{"formula": "zinc-blende ZnS", "xc": "GW (G0W0@HSE06)", "theoretical Eg [eV]": 3.90, "experiment": "band gap 3.8 eV (cubic, single crystal)"}
{"formula": "rhombohedral ScSnSbTe4", "sg": "R3m", "case": "-1% uniaxial strain along [0001]", "xc": "r²SCAN+rVV10", "avg. transverse strain εT [%]": 0.214}
{"formula": "trigonal CsHgBiF6", "sg": "P312", "xc": "GGA-PBEsol", "remark": "doubtful", "electron band mass [m_e]": 6.13}
{"formula": "NaMgLa2", "sg": "Pmm2", "xc": "HSEsol", "V/N [Å³/atom]": 32.2}
{"formula": "tetragonal Ti6Mo2CuNi3", "sg": "I4mm", "xc": "HSEsol", "remark": "doubtful: the cell and its end members may not have kept one structure", "ΔH_mix relative to Ti3MoCu2 (P4/mmm) and Ti3MoNi2 (P4/mmm) [meV/atom]": 5.299}
{"formula": "triclinic MnPtO4", "sg": "P-1", "xc": "rVV10", "bulk modulus B0 [GPa]": 76}
{"formula": "rhombohedral NbMo4", "sg": "R-3m", "case": "on the lattice of VMo4", "xc": "HISS", "near-Fermi-level density of states (DOS, window half-width ≈ 0.2 eV) [states/eV per atom]": 0.341}
{"formula": "orthorhombic AlNbO4", "sg": "Cmmm", "xc": "GGA-PBEsol", "remark": "without LO-TO splitting", "maximum zone-center phonon frequency (no LO-TO splitting) [cm^-1]": 820}
{"formula": "tetragonal RuIn3", "sg": "P42/mnm", "xc": "revTPSS", "theoretical Eg (direct) [eV]": 0.593}
{"formula": "rhombohedral Ba2MgV2O8", "sg": "R-3m", "xc": "AK13", "mean electronic dielectric constant ε∞": 3.540, "long-wavelength index of refraction (isotropic average)": 1.881, "Δn (ne − no)": 0.056}
{"formula": "orthorhombic Ta2NbCN2", "sg": "Ama2", "xc": "SevenNet-l3i5 (machine-learned potential)", "V/N [Å³/atom]": 11.8}
{"formula": "rhombohedral CsRbK2ZnAs2", "sg": "R3m", "xc": "HSE", "theoretical Eg [eV]": 1.17}
{"formula": "tetragonal Y6Co4NiPd", "sg": "I4/mmm", "case": "+2.4% uniaxial strain along [100]", "xc": "r²SCAN+rVV10", "theoretical Eg [eV]": 0.00}
{"formula": "Na3LiCl2I2", "sg": "C2", "xc": "HSE", "remark": "doubtful: it includes the strain energy of another functional's geometry", "ΔH_mix relative to Li2ClI (I-42d) and Na2ClI (I-42d) [meV/atom]": 0.242}
{"formula": "orthorhombic ZrRhPdCu", "sg": "Pmmm", "case": "on the lattice of ZrRhPdAu", "xc": "GGA-PBEsol", "near-Fermi-level density of states (DOS, window half-width ≈ 0.2 eV) [states/eV per atom]": 0.279, "Fermi velocity averaged over the Fermi surface [10⁵ m/s]": 3.155}
{"formula": "orthorhombic WCoRu", "sg": "Imm2", "xc": "PET-OMat-S (machine-learned potential)", "formation energy [eV atom⁻¹]": 0.11}